## zinc-blende GeSi (F-43m), W incorporated on the Si sublattice, ordered structure, neutral charge state, 2 unpaired electrons
PBEsol results
remark: from a small supercell, whose images affect the defect strongly
tungsten–germanium distance for the 4 closest germanium neighbors: 2.46 Å
W–Ge bond-stretching force constant (4 nearest Ge neighbours): 10.2 eV/Å²